Computed values

Crystal & Case & Functional & Remark & Result \\
\hline
the reaction O3* → O2* + O* on Ir(111) precovered with 1.9 hfac per nm² & 1.61 nm² cell, hfac: hexafluoroacetylacetonate & r2SCAN+rVV10//rev-vdW-DF2 & the same calculation in rev-vdW-DF2 missed its lab check on clean surfaces' barriers; no saddle, as the path falls straight to the products & energy of the highest point on the proposed reaction path with respect to the isolated adsorbed products 2.15 eV; E$_{max}$ of the proposed path vs. gas-phase reactant -2.94 eV \\
H$_2$* → 2 H* on Rh(111) with 2.5 nm⁻² of preadsorbed MeCp & in-plane cell area 1.57 nm² & r2SCAN+rVV10//rev-vdW-DF2 & the same calculation in rev-vdW-DF2 missed its lab check on clean surfaces' barriers; no saddle, as the path falls straight to the products; the slab's lower magnetic state isn't used; the top lies below the separated reactants or products & energy of the highest point on the proposed reaction path with respect to the isolated adsorbed products 0.82 eV \\
the reaction SiH4* → SiH3* + H* on Mo(110) precovered with 1.7 acac per nm² & 1.75 nm² cell, acac: acetylacetonate & r2SCAN+rVV10//rev-vdW-DF2 & the same calculation in rev-vdW-DF2 missed its lab check on clean surfaces' barriers; an adsorbed state may be short-lived; the search may have missed a lower arrangement of the layer; no saddle, as the path falls straight to the products & energy of the highest point on the proposed reaction path with respect to the isolated adsorbed products 0.71 eV \\